Simulation summary

C3 Pr5 Si10 W10 [No. 65] was studied in Meep, on r²SCAN, where its wire-grid polarization extinction ratio (PER) at 365 nm equals 38.4 dB and its TM transmittance of the wire grid at 365 nm equals 63 %.

Within Meep, on r²SCAN, Ir4 Mg1 Sc3 [No. 229] is found to have a wire-grid polarization extinction ratio (PER) at 365 nm of 20.1 dB and a TM transmittance of the wire grid at 365 nm of 68 %.

Within Meep, on r²SCAN, Hf1 Mg1 Os4 Sc4 [No. 83] is found to have a wire-grid polarization extinction ratio (PER) at 365 nm of 35.3 dB and a TM transmittance of the wire grid at 365 nm of 66 %.

Within Meep, on r²SCAN+U, O3 Ti1 Zr2 [No. 189] is found to have a wire-grid polarization extinction ratio (PER) at 365 nm of 24.6 dB and a TM transmittance of the wire grid at 365 nm of 66 %.

Within Meep, on r²SCAN+U with the gap of HSE06, rhodium vanadate (RhVO₄) [No. 78] is found to have a wire-grid polarization extinction ratio (PER) at 365 nm of 23.9 dB and a TM transmittance of the wire grid at 365 nm of 66 %.

Within Meep, on r²SCAN with the gap of HSE06, In1 Ir2 Sb1 Ta2 [No. 122] is found to have a wire-grid polarization extinction ratio (PER) at 365 nm of 49.6 dB and a TM transmittance of the wire grid at 365 nm of 57 %.

Within Meep, on r²SCAN, C3 Pr4 Si8 W8 [No. 123] is found to have a wire-grid polarization extinction ratio (PER) at 365 nm of 37.1 dB and a TM transmittance of the wire grid at 365 nm of 64 %.

Au1 Si3 Sr2 [No. 51] was studied in Meep, on r²SCAN, where its wire-grid polarization extinction ratio (PER) at 365 nm equals 29.0 dB and its TM transmittance of the wire grid at 365 nm equals 65 %.

Within Meep, on r²SCAN, C2 Ti1 W1 [No. 166] is found to have a wire-grid polarization extinction ratio (PER) at 365 nm of 43.1 dB and a TM transmittance of the wire grid at 365 nm of 62 %.

Au1 Ge3 Sr2 [No. 191] was studied in Meep, on r²SCAN, where its wire-grid polarization extinction ratio (PER) at 365 nm equals 28.5 dB and its TM transmittance of the wire grid at 365 nm equals 65 %.

Within Meep, on r²SCAN with the gap of HSE06, Al1 As1 Ge2 In2 Li2 [No. 44] is found to have a wire-grid polarization extinction ratio (PER) at 365 nm of 66.3 dB and a TM transmittance of the wire grid at 365 nm of 57 %.

Within Meep, on r²SCAN, Re5 Ti2 W1 [No. 166] is found to have a wire-grid polarization extinction ratio (PER) at 365 nm of 45.4 dB and a TM transmittance of the wire grid at 365 nm of 61 %.

Within Meep, on r²SCAN, TiRe2Al [Fm-3m] is found to have a wire-grid polarization extinction ratio (PER) at 365 nm of 53.3 dB and a TM transmittance of the wire grid at 365 nm of 55 %.

TiTa2O3 [P4/mmm] was studied in Meep, on r²SCAN+U, where its wire-grid polarization extinction ratio (PER) at 365 nm equals 19.8 dB and its TM transmittance of the wire grid at 365 nm equals 64 %.

Within Meep, on r²SCAN, Re2 Ta1 Ti1 [No. 123] is found to have a wire-grid polarization extinction ratio (PER) at 365 nm of 54.5 dB and a TM transmittance of the wire grid at 365 nm of 58 %.

Within Meep, on r²SCAN, Mg1 P4 S1 Sc4 [No. 139] is found to have a wire-grid polarization extinction ratio (PER) at 365 nm of 25.7 dB and a TM transmittance of the wire grid at 365 nm of 66 %.

Within Meep, on r²SCAN with the gap of HSE06, As1 Hf2 In1 Pt2 [No. 122] is found to have a wire-grid polarization extinction ratio (PER) at 365 nm of 48.6 dB and a TM transmittance of the wire grid at 365 nm of 60 %.